Calculated properties

We ran DFT-HSE06 on W on Al's site in AlSb (F-43m) and found that its closest tungsten–antimony distance, charge state +1 is 2.67 Å, its displacement of W from the lattice site in charge state +1 is 0.08 Å, its closest tungsten–antimony distance, charge state 0 is 2.69 Å, its displacement of W from the lattice site in charge state 0 is 0.07 Å, its closest tungsten–antimony distance, charge state -1 is 2.69 Å and its displacement of W from the lattice site in charge state -1 is 0.03 Å.